Calculated properties

According to ωB97M-V//ωB97X-D3(BJ), the gas-phase dissociative ionization e⁻ + AlMe(NH2)2 → AlMe(NH2) + NH2⁺ + 2 e⁻ (remark: not checked against measurements) has a minimum energy thermochemically required for the reaction at 0 K of 15.81 eV.
At the DFT-PBEsol level, vacancy-assisted diffusion of substitutional C on N sites in TiN (path: the lowest for long-range travel) (remark: a rival form or path lies close; not checked against measurements) shows a migration barrier at a hydrostatic volumetric strain of -1.5% of 4.499 eV, a migration barrier at a hydrostatic volumetric strain of +1.5% of 4.271 eV, a diffusion barrier with -2% equibiaxial strain applied in the (001) plane (most favourable orientation) of 4.323 eV, a diffusion barrier with +2% equibiaxial strain applied in the (001) plane (most favourable orientation) of 3.717 eV, a lowest migration barrier over all orientations with uniaxial stress along [100] giving -1% strain of 4.237 eV and a lowest migration barrier over all orientations with uniaxial stress along [100] giving +1% strain of 4.237 eV.
At the ωB97M-V/SMD//B3LYP-D4 level, the first transition state of Si-O bond breaking in the aqueous etching of SiO2 by HCl (modeled with the SiF3-OSiH3 cluster) (3 further explicit waters, etchant at 1 mol/L, its parts already together, associative path; at this point: Si-O forms) shows a Si-O Wiberg bond order (bond to the leaving group) of 0.77, an IAO atomic charge at the Si centre of 2.07 e, an IAO charge on the leaving O of -1.02 e and a bond order (Wiberg) of the nascent Si–O bond of 0.24.
According to ωB97M-V/SMD//B3LYP-D4 with no outer waters, the reaction [GeF3(OH)3]²⁻ + HF ⇌ [GeF4(OH)2]²⁻ + H2O in aqueous solution (remark: not checked against measurements, and ωB97M-V/SMD's mean absolute error on binding constants is 8.1 log units) has a log Keq at 25 °C of 9.7 and a standard-state reaction Gibbs free energy (25 °C) of -55.6 kJ mol⁻¹.
According to HSE06 on r2SCAN+rVV10 geometries, Li-In co-doped wurtzite ZnO with 4.17% Li and 4.17% In on the cation sites (zero stress, one Zn44Li2In2O48 SQS supercell, best unconstrained minimum-energy path found for switching 48 f.u.) (remark: not checked against measurements) has a polarization reversal barrier of 49.9 meV per formula unit.
According to DD-r2SCAN, the F_O–H_i complex in monoclinic HfO2 (3-fold Hf-coordinated O site, mean distance 2.08 Å, total magnetic moment 1 μB for q = -1 and 0 μB for q = -2, metastable configuration for q = -2) (remark: one charge is never the lowest (negative U)) has a (−2/−1) double acceptor level above the valence band of 6.29 eV and a (−2/−1) double acceptor level below the conduction band of 0.29 eV.
At the PBE0-D3(BJ) level, the gas-phase reaction TiCl3(NHiPr) → TiHCl3 + HN=CMe2 (remark: not checked against measurements) shows a ΔH_rxn at 298 K of 222.0 kJ mol⁻¹ and a molar reaction entropy Δ_rS_m at 298 K and 1 bar of 176 J/(mol K).
At the HSE06 on r2SCAN geometries level, an O atom (bonded to 1 Ga and 3 Zn; 3.93 Å from the defect) at interstitial H (charge +1; as a hydroxyl; nearest metals Ga at 2.3 Å, Ga at 2.6 Å, In at 2.8 Å, In at 3.1 Å and In at 3.1 Å) in a-InGaZnO4 obtained at a quenching rate of 3 K ps⁻¹ (remark: such values missed their lab check; a learned potential made the glass) shows a C_Q(¹⁷O) of -3.47 MHz.
According to DFT-PBEsol, the solute Sn on the (110) surface of Mo (space group Im-3m) (unreconstructed, with the step along [1-11], on the vicinal (5 4 -1) surface with terraces 11.5 Å wide, one Sn per 8.1 Å of step, with Sn in place of a top-layer Mo atom in the terrace's middle) has a Δz above the unrelaxed top layer of the terrace of 0.48 Å and a shortest tin-molybdenum distance of 2.83 Å.
According to DFT (r2SCAN), the point defect Ag_i in ZnO has an Ag–O nearest-neighbour bond length for charge +1 of 2.12 Å.
At the rev-vdW-DF2 level, Ta(NH3)F on N-terminated ε-TaN(10-11) shows a net Bader charge of the adsorbate of 0.90 e, a ΔWF on adsorption, 1.12 nm² per adsorbate of -0.34 eV and a wavenumber of the stiffest harmonic adsorbate mode of 3399 cm⁻¹.
According to rev-vdW-DF2//r2SCAN+rVV10, the reaction Cl(g) → Cl(surface) on initially bare Si(100), with buckled dimers (p(2×2)), after adsorbing 6.8 Cl per nm² (1.18 nm² cell) (remark: r2SCAN+rVV10 missed its lab check on metals) has an avg. reaction energy, zero to current coverage of -4.03 eV.
According to B2GP-PLYP-D3(BJ)//ωB97X-D3(BJ), the gas-phase dissociative electron attachment e⁻ + SbOBr → SbBr⁻ + O (remark: not checked against measurements) has a minimum energy thermochemically required for the reaction at 0 K of 2.95 eV.
At the r2SCAN+rVV10//rev-vdW-DF2 level, the reaction AlH2(N(CH3)2)* → AlH(N(CH3)2)* + H* on Al-terminated γ-TiAl(110) (remark: this method puts whole depositions too far uphill; the slab's lower magnetic state isn't used) shows a reaction energy for separately adsorbed reactants and products of -0.49 eV.
At the r2SCAN+rVV10 with PBEsol's Born charges and ε∞ level, rutile-phase TiO2 ((110) film at +2% biaxial strain, space group Ima2, the ideal rutile cell's axes a ≤ b, single domain at 0 K and fixed strain) (remark: this method missed its lab check; functionals disagree on how polar it is; the cell is polar, so this may be a frozen ferroelectric's response; undoped rutile TiO2 comes out much too soft) shows a mean static dielectric constant ε0 of 550, an out-of-plane static dielectric constant of 137, a static dielectric constant along a of 153, an εb(0) of 153 and a static permittivity parallel to the c axis of 1360.
At the scalar-relativistic CCSD(T) level, the Li + Ge system (two neutral atoms in free space) (lowest electronic state found, head-on collision, vs. center-of-mass energy) (remark: not checked against measurements) shows a turning-point distance for a collision energy of 1000 eV of 0.2717 Å and a turning-point distance for a collision energy of 3000 eV of 0.1616 Å.
At the DFT (r2SCAN) level, an O atom (bonded to 1 In, 2 Ga and 1 Zn at 1.85 to 2.42 Å) in amorphous In-Ga-Zn-O (In:Ga:Zn = 1:2:1) (pristine structure from quench run 4) (remark: such values missed their lab check; a learned potential made the glass) shows a C_Q(¹⁷O) of -3.46 MHz and an electric-field-gradient (EFG) asymmetry η of 0.34.
At the DFT (r2SCAN) level, an In atom (bonded to 6 O; 3.81 Å from the defect) at an O vacancy (charge 0; the missing O was bonded to 2 In, 1 Ga and 1 Zn; nearest metals Ga at 1.3 Å, In at 2.0 Å, In at 2.4 Å, Zn at 2.5 Å and In at 3.5 Å) in amorphous In-Ga-Zn-O (In:Ga:Zn = 4:1:1) (remark: such values missed their lab check, which had only other elements; a learned potential made the glass) shows a nuclear quadrupole interaction constant C_Q(¹¹⁵In) of 250 MHz and an electric-field-gradient (EFG) asymmetry η of 0.86.
According to RPBE ΔSCF on r2SCAN+rVV10 geometries, a Cl atom (bonded to Al, and to Ru of the surface; one of 2 alike) of intact adsorbed AlMeCl2 on bare RuAl(110) surface (adsorbate coverage of 1.00 per nm²) (remark: not checked against measurements; at best metastable, as a reacted form is lower) has a core-level Cl 2p3/2 binding-energy shift (relative to Cl bonded to Al in gaseous AlMeCl2, after adding the adsorbate-free surface's work function) of -2.44 eV.
At the RPBE//rev-vdW-DF2 level, an adlayer of NiCp on Si-terminated NiSi2(111) (1.15 nm² cell) (remark: not checked against measurements) shows an average formation energy per adsorbate at a coverage of 0.9 nm⁻², relative to bulk Ni and gas-phase CH4 and H2 of 5.94 eV, an average formation energy per adsorbate at a coverage of 1.7 nm⁻², relative to bulk Ni and gas-phase CH4 and H2 of 5.95 eV, an average formation energy per adsorbate at a coverage of 2.6 nm⁻², relative to bulk Ni and gas-phase CH4 and H2 of 5.97 eV, an average formation energy per adsorbate at a coverage of 3.5 nm⁻², relative to bulk Ni and gas-phase CH4 and H2 of 6.40 eV and an average formation energy per adsorbate at a coverage of 5.2 nm⁻², relative to bulk Ni and gas-phase CH4 and H2 of 7.44 eV.
At the harmonic transition-state theory on r2SCAN+rVV10//rev-vdW-DF2 level, SiHF3* dissociation to SiF3* + H* over the Ru/Si-terminated CsCl-type RuSi(110) slab (remark: the same calculation in rev-vdW-DF2 missed its lab check on barriers; a pose with a barely broken bond is lower; the path may rise further; it probably has a faster way to split; only an estimate, as no saddle converged) shows a log10 kf(200 °C) in s⁻¹ of 11.6, a log10 kf(300 °C) in s⁻¹ of 11.7 and a log10 kf(400 °C) in s⁻¹ of 11.7.
At the r2SCAN+rVV10 level, the reaction BuPO3H2 → O2P(OH)Bu* + H* (by O-H scission; BuPO3H2 = butylphosphonic acid) on bare W(110) slab (lateral cell area: 1.13 nm²) shows a Bader atomic charge of the H atom taking part in the reaction, at the transition state of 0.34 e.
According to transition-state theory on RPBE//r2SCAN+rVV10, the etch step (*N)2(*NH)SiCl + H2O(g) → (*N)2(*NH)Si(OH) + HCl(g) (H2O replacing Cl) on β-Si3N4(0001) with a mixed termination of 6.0 NH and 6.0 Cl per nm² (periodic slab with a lateral area of 1.50 nm²) (remark: r2SCAN+rVV10 missed its lab check on barriers) has a log10 of the rate of passage through the TS in s⁻¹ per free site from the gas-phase reactant at 1 Torr and 25 °C of -30.4, a log10 of the rate of passage through the TS in s⁻¹ per free site from the gas-phase reactant at 1 Torr and 250 °C of -16.7 and a log10 of the rate of passage through the TS in s⁻¹ per free site from the gas-phase reactant at 1 Torr and 600 °C of -9.2.
According to DFT (r2SCAN), wurtzite-type Al0.67Sc0.33N containing Ge at 18.8% of cation sites and charge-balancing cation vacancies at 6.25% of cation sites (fully relaxed, single Al20Sc16Ge9N48 SQS) has a clamped static relative permittivity perpendicular to the c axis of 10.19 and a static dielectric constant along c at fixed strain of 15.78.
According to DFT (r2SCAN), an N vacancy with added 2 F near the interface of Si3N4 on Si(001) (0.1 Å from interface 1 on the Si side) (remark: one site in one model; not checked against measurements) has an energy of passivation with F2 molecules as the source or sink of atoms (EF midway between the Si VBM and CBM, negative if exothermic) of -9.53 eV and a passivation reaction energy (negative if exothermic) from 2 HF, releasing H2 (Fermi level at mid-gap of Si) of -3.89 eV.
At the RPBE//rev-vdW-DF2 level, CHC(C)NCHC adsorbed on Ni(111) (remark: the same calculation in rev-vdW-DF2 missed its lab check) shows a ΔE_form with CH4, NH3 and H2 gases as the energy reference of 9.61 eV.
According to DFT (r2SCAN), an O atom (bonded to 3 In and 1 Zn; 3.29 Å from the defect) at interstitial H (charge +1; as a hydroxyl; nearest metals In at 2.6 Å, In at 2.6 Å, Ga at 2.7 Å, In at 3.1 Å and Zn at 3.2 Å) in amorphous In-Ga-Zn-O (In:Ga:Zn = 10:1:1) (remark: such values missed their lab check; a learned potential made the glass; the sign means little, as η is near 1) has a C_Q(¹⁷O) of 1.93 MHz and an electric-field-gradient (EFG) asymmetry η of 0.91.
At the optB88-vdW//rev-vdW-DF2 level, HN(CH3)2(ads) on TiSi2(021) (C49 structure, Si termination, a < c < b) (remark: the same calculation in rev-vdW-DF2 missed its lab check) shows a ΔE_ads (negative for stable adsorption) of -1.15 eV and a ΔE_form with CH4, NH3 and H2 gases as the energy reference of 0.73 eV.
At the PBE0-D3(BJ)//ωB97X-D3(BJ) level, the gas-phase dissociative ionization e⁻ + SiF3(OH) → SiF2(OH)⁺ + F + 2 e⁻ (remark: not checked against measurements) shows a minimum energy thermochemically required for the reaction at 0 K of 15.10 eV.
According to hybrid DFT (HSE06), interstitial Ag in α-quartz SiO2 (space group P3221) (charge +2, spin 1/2, about C2 symmetry, nucleus: O with 2 Si at 1.69 Å and 1 Ag at 2.06 Å, 2.06 Å from the atom with the most spin, mean of 2 alike) has a spin-up minus spin-down p occupation in the atom's PAW sphere of 0.111 electrons.
According to r2SCAN+rVV10, the reaction Si-CH3 + NH3 → Si-NH2 + CH4 of one molecule with one Si-CH3 bond in amorphous carbon-doped silicon oxide (SiCOH) with a methyl/Si molar ratio of two thirds (represented by Si27C18O45H54) (reaction at the bond whose TS lies lowest of those examined) (remark: barely checked against measurements; the glass is a bond-switching model; probably about 0.2 eV too low, to judge by coupled cluster on molecules) has a barrier to reaction from the molecule's energetically most favourable state beside the bond of 1.47 eV.
At the one-shot HSE06 on r2SCAN+rVV10 orbitals and geometries level, a free-standing (001) film of 6 cation layers cut from monoclinic (P21/c) ZrO2 (1×2 cell, bare) (remark: not checked against measurements; the k-mesh can miss a band edge) shows an E_vac − E_CBM(bulk) averaged over both faces of 3.33 eV.